Crystal  Space group  Case  Theory  Remark  Result
InAl<sub>3</sub>AsSb<sub>3</sub>  Cm  +1% biaxial strain in the (001) plane  hybrid DFT (HSE06)  -  largest In–ligand distance in the first coordination shell 2.821 Å; lattice strain perpendicular to the (001) planes -0.785 %
ZnPt<sub>2</sub>In  Pmm2  +0.5% biaxial strain in the (010) plane  DFT (r2SCAN)  -  largest In–ligand distance in the first coordination shell 3.067 Å; lattice strain perpendicular to the (010) planes -0.531 %
InVO<sub>4</sub>-V  -  +1.5% biaxial strain in the (100) plane  DFT (r2SCAN)  -  largest In–ligand distance in the first coordination shell 2.306 Å; lattice strain perpendicular to the (100) planes -1.413 %
Ba<sub>2</sub>In<sub>2</sub>O<sub>5</sub>  Ima2  +1.2% uniaxial strain along [100]  DFT (r2SCAN)  -  largest In–ligand distance in the first coordination shell 2.346 Å; average transverse strain -0.470 %
InTaO4  Cmmm  +3% biaxial strain in the (001) plane  hybrid DFT (HSE06)  -  largest In–ligand distance in the first coordination shell 2.321 Å; lattice strain perpendicular to the (001) planes -1.553 %
In<sub>3</sub>AsS<sub>3</sub>  Cm  +3% uniaxial strain along [001]  hybrid DFT (HSE06)  -  largest In–ligand distance in the first coordination shell 2.636 Å; average transverse strain -0.544 %
Au3In  Pmmn  -  DFT (r2SCAN)  -  largest In–ligand distance in the first coordination shell 3.035 Å
Cr<sub>2</sub>InB<sub>2</sub>  Cmmm  +4.5% uniaxial strain along [010]  DFT (r2SCAN)  doubtful  largest In–ligand distance in the first coordination shell 2.958 Å
In4GaPAs4  Imm2  -0.8% uniaxial strain along [010]  DFT (r2SCAN)  -  largest In–ligand distance in the first coordination shell 2.629 Å; average transverse strain 0.210 %
Ti<sub>2</sub>In  Cmcm  -2.25% biaxial strain in the (001) plane  DFT (r2SCAN)  -  largest In–ligand distance in the first coordination shell 3.108 Å; lattice strain perpendicular to the (001) planes 1.134 %
InAlGa2TeSe3  Cm  -0.8% biaxial strain in the (100) plane  r2SCAN+D3(BJ)  -  largest In–ligand distance in the first coordination shell 2.756 Å; lattice strain perpendicular to the (100) planes 0.537 %
ScInAl<sub>2</sub>N<sub>4</sub>  P2/m  -1% biaxial strain in the (001) plane  DFT (r2SCAN)  -  largest In–ligand distance in the first coordination shell 2.262 Å; lattice strain perpendicular to the (001) planes 0.350 %
IrIn<sub>2</sub>  C2/m  +4.5% biaxial strain in the (001) plane  DFT (r2SCAN)  -  largest In–ligand distance in the first coordination shell 3.362 Å; lattice strain perpendicular to the (001) planes -5.167 %
Ru<sub>4</sub>Al<sub>3</sub>In<sub>9</sub>  P1  -  DFT (r2SCAN)  -  largest In–ligand distance in the first coordination shell 3.306 Å
RhIn<sub>2</sub>  Cmc2<sub>1</sub>  +3% uniaxial strain along [001]  DFT (r2SCAN)  -  largest In–ligand distance in the first coordination shell 2.731 Å; average transverse strain -1.268 %
InAl<sub>2</sub>N<sub>3</sub>  Imm2  +0.5% biaxial strain in the (010) plane  DFT (r2SCAN)  -  largest In–ligand distance in the first coordination shell 2.175 Å; lattice strain perpendicular to the (010) planes -0.269 %
orthorhombic perovskite YInO<sub>3</sub>  -  -  DFT (r2SCAN)  -  largest In–ligand distance in the first coordination shell 2.213 Å
InAl<sub>2</sub>P<sub>3</sub>  Imm2  -1.2% biaxial strain in the (001) plane  DFT (PBEsol)  -  largest In–ligand distance in the first coordination shell 2.535 Å; lattice strain perpendicular to the (001) planes 1.259 %
InGa<sub>3</sub>AlAs<sub>2</sub>Sb<sub>3</sub>  Cm  at 4.5 GPa  hybrid DFT (HSE06)  -  largest In–ligand distance in the first coordination shell 2.736 Å; relative change in volume ΔV/V<sub>0</sub> -6.519 %
CdInGaSe2Te2  C2  +2.4% uniaxial strain along [001]  DFT (r2SCAN)  -  largest In–ligand distance in the first coordination shell 2.805 Å; average transverse strain -0.784 %
InGaSe<sub>2</sub>I<sub>2</sub>  Cm  -1.5% biaxial strain in the (010) plane  r2SCAN+D3(BJ)  -  largest In–ligand distance in the first coordination shell 2.686 Å; lattice strain perpendicular to the (010) planes 0.503 %
AlInGa2As3Sb  Amm2  +4.5% biaxial strain in the (001) plane  DFT (r2SCAN)  -  largest In–ligand distance in the first coordination shell 2.732 Å; lattice strain perpendicular to the (001) planes -4.372 %
monoclinic Al2GaInP4  No. 8  -4.5% biaxial strain in the (001) plane  DFT (r2SCAN)  -  largest In–ligand distance in the first coordination shell 2.495 Å; lattice strain perpendicular to the (001) planes 3.744 %
InGaP<sub>2</sub>  Cmmm  -  DFT (r2SCAN)  -  largest In–ligand distance in the first coordination shell 2.586 Å